Computed values

| Formula | Space group | Case | Theory | Remark | Result |
|---|---|---|---|---|---|
| YScN2 | C2/m | neutral scandium-site vacancy (V_Sc) (site 1 of 2), 32-atom supercell, referenced to the pure elements | PBEsol | doubtful | formation energy E_f 9.3 eV |
| MgGaAlO4 | Cm | Zn substituting for Al (6-fold site), 1 in 8 | r2SCAN+rVV10 | - | calculated widest gap in the density of states around E_F 3.762 eV; calculated energy gap between occupied and unoccupied states 0.306 eV |
| BaMgAsF | P4/nmm | Si substituting for As, 1 in 8 | AM05 | doubtful: it includes the strain energy of another functional's geometry | energy of substitution 2.5 eV |
| HfZrRuCo | F-43m | - | PBEsol | - | formation enthalpy -0.5 eV/atom |
| Ti3Ag3S8 | R-3m | neutral silver-site vacancy (V_Ag) (6-fold site), 28 atoms per supercell | r2SCAN | - | electronic density of states near the Fermi level (within about 0.4 eV) 0.244 states/eV per atom |
| Ba3NiO4 | R-3c | K substituting for Ba, 1 in 12 | HSE06 | doubtful | calculated widest gap in the density of states around E_F 1.858 eV |
| NbRuCoAg | Pmmm | ruthenium-site platinum (Pt_Ru), doped with 25% platinum | PBEsol | doubtful: the average over energy may be far from the value at the Fermi level itself, and can even change the other way | spin polarization near the Fermi level -23.69 % |
| Ca3GaO | Pm-3m | gallium-site silicon (Si_Ga), 1 out of 7 | r2SCAN+SOC | doubtful: it includes the strain energy of another functional's geometry | energy of substitution -0.5 eV |
| seligmannite (CuPbAsS3) | - | neutral interstitial hydrogen (H_i), 24 atoms per supercell | PBEsol | - | M_tot per cell 1 μ_B; largest single-site spin moment (m_max) 0.258 μ_B |
| Fe4Pt(110) surface | I4/m | 13.8 Å thin film | PBEsol | - | E_surf 3.0 J/m² |
| UPb2TeO8 | P2_1/c | neutral antisite tellurium on the lead sublattice (Te_Pb), 24 atoms per supercell | B3PW91 | - | calculated energy gap between occupied and unoccupied states 1.909 eV |
| La2Pt3AgSn4 | P-4m2 | neutral lanthanum-site vacancy (V_La), 30-atom supercell, referenced to the pure elements | r2SCAN+SOC | doubtful: it includes the strain energy of another functional's geometry | formation energy E_f 4.4 eV |
| Sn2Ge6Se6TeS | Imm2 | - | HSE06 | - | mean nearest-neighbour (NN) distance of sulfur for a coordination number of 6 2.884 angstrom |
| K3Cl2I | P-3m1 | (11-20) surface, 4.6 Å film | N12-SX | - | calculated band gap E_g 4.7 eV |
| MgCdZnSe3(11-20) surface | P3m1 | 4.2 Å thin film | r2SCAN | - | E_surf 0.3 J/m² |
| Sr2Pd3InSn4 | P-4m2 | neutral Pd-on-Sn antisite (site 3 of 3), 30-atom cell, from the pure elements | r2SCAN | - | formation energy E_f 0.5 eV |
| CuHg2BSe4 | I-4 | Ga substituting for B, 1 in 5 | HSE06 | - | calculated widest gap in the density of states around E_F 0.713 eV; calculated energy gap between occupied and unoccupied states 0.713 eV |
| Ta3Mo2Fe(110) surface | P4/mmm | 8.9 Å thin film | r2SCAN | - | electronic density of states near the Fermi level (within about 0.2 eV) 0.759 states/eV per atom; spin polarization near the Fermi level 2.82 %; largest single-site spin moment (m_max) 2.343 μ_B |
| Fe2PdB2 | P4/mbm | - | revTPSS | doubtful: it includes the strain energy of another functional's geometry | formation enthalpy -0.2 eV/atom |
| Ba2InPbP | P2_1/m | - | r2SCAN+SOC | doubtful: the gap is so narrow that the bands may be crossed or inverted | calculated lowest direct band-gap energy E_dir 0.469 eV |
| Na4OI2 | I4/mmm | (100) surface, 6.9 Å film | HSE06 | - | average nearest-neighbor distance 2.558 angstrom; slab thickness d between the centres of the outermost atoms 4.795 angstrom; shortest interatomic distance 2.243 angstrom |
| GaSe | P-6m2 | Bi substituting for Ga (site 1 of 2), 1 in 16 | PET-OMat-S+D3(BJ) (machine-learned potential) | - | energy of substitution 2.1 eV |
| Mn4AlGe | Pmc2_1 | neutral antisite germanium on the manganese sublattice (Ge_Mn) (next to 3 Al, 2 Ge and 7 Mn), 24-atom supercell, referenced to the pure elements | optB86b-vdW | doubtful: it includes the strain energy of another functional's geometry | formation energy E_f -0.3 eV |
| RbMnCl3 | P4/mbm | - | LDA | not the ground state | magnetization M 1.0 μ_B/atom |
| IrCo11 | P-6m2 | Rh substituting for Co (site 3 of 6), 9.09% Rh | TM | - | electronic density of states near the Fermi level (within about 0.4 eV) 1.012 states/eV per atom; spin polarization near the Fermi level -39.64 %; M_tot per cell 17.44 μ_B; largest single-site spin moment (m_max) 1.789 μ_B |
| V2CdBr6 | - | two-dimensional (2D) nanosheet | r2SCAN+rVV10 | - | conduction band minimum below the vacuum level 3.2 eV |
| Ba2LaRuO6 | P-1 | neutral barium self-interstitial (Ba_i), 30 atoms per supercell | PBEsol | not the ground state | M_tot per cell 7 μ_B; largest single-site spin moment (m_max) 1.365 μ_B |
| ScAsSe(001) surface | Pnma | 18.1 Å thin film | HISS | - | calculated band gap E_g 0.7 eV |
| Pb6Se5Te | Pmmm | - | HSE06 | - | calculated widest gap in the density of states around E_F 0.654 eV; calculated energy gap between occupied and unoccupied states 0.654 eV |
| Fe2CoPtNi8 | P2/m | iron-site zinc (Zn_Fe), 1 out of 4 | HISS | - | electronic density of states near the Fermi level (within about 0.4 eV) 0.219 states/eV per atom; spin polarization near the Fermi level -21.47 %; M_tot per cell 27.89 μ_B; largest single-site spin moment (m_max) 3.421 μ_B |
| YPd2Au8 | C2/m | - | MGGAC | - | electronic density of states near the Fermi level (within about 0.4 eV) 0.363 states/eV per atom |
| SrMgPd | Pnma | (100) surface, 15.0 Å film | PBEsol | - | E_surf 0.9 J/m² |